First-principles data

amorphous SiO2 on amorphous InGaZnO4, added N atom (bonded to 1 Si at 1.70 Å, 2 Zn at 1.95 to 2.18 Å and 1 In at 2.15 Å; 0.2 Å into the amorphous InGaZnO4 from the interface) at an O vacancy with 2 N in place of 2 O beside it (charge +2; 1.1 Å into the amorphous InGaZnO4 from the interface) in a stack
functional: DFT-HSE06
remark: one small model of the interface; includes a wider rearrangement of the stack; an unsure alignment
IAO-derived net atomic charge q(N) in the ground state: -1.35 e